Simulation summary

We ran r²SCAN on monoclinic Tl2RuCl2Br4 [C2/m] (-1.5% (010) biaxial strain) and found that its lattice constant a is 11.78 Å, its lattice constant b is 7.535 Å, its lattice constant c is 7.434 Å, its density is 5.794 g/cm³, its mean distance to the nearest neighbour is 2.622 Å and its shortest distance from Ru to its first shell of neighbours is 2.291 Å.